When c-[C(C(CH)(CH2))CH(O)CHC(C)CHCH]* → c-[C(C(C)(CH2))CH(O)CHC(C)CHCH]* + H* on Ru(0001) is calculated with r²SCAN+rVV10//rev-vdW-DF2 (remark: the same calculation in rev-vdW-DF2 missed its lab check), the transition-state energy relative to the adsorbed reactant is 0.40 eV.
When the reaction Si2H6* → SiH3SiH2* + H* on Mo(110) precovered with 8.0 O per nm² (1.12 nm² cell) is calculated with RPBE//rev-vdW-DF2 (remark: the layer rearranges into a higher form than its reference, and a lower one may exist; an adsorbate has partly split; an adsorbed state may be short-lived; it may split as it lands), the transition-state energy relative to the adsorbed reactant is 0.04 eV.